| crystal | space group | system | theory | e²Qq/h of ¹¹⁵In [MHz] | electric field gradient asymmetry parameter | net spin within the atom's Voronoi cell [electrons] | N_s↑ − N_s↓ in the atom's PAW sphere [electrons] | p-orbital spin population in the atom's PAW sphere [electrons] | integrated d spin density inside the atomic PAW sphere [electrons] |
|---|---|---|---|---|---|---|---|---|---|
| bixbyite In2O3 | Ia-3, No. 206 | Vac_In-N_O, charge 0, spin 1, on the In site with 6 O at a mean 2.19 Å, about C1 symmetry, nucleus: In with 5 O at 2.12 to 2.16 Å, 3.42 Å from the atom with the most spin | HSE06 | 252 | 0.30 | 0.010 | 0.002 | 0.004 | 0.003 |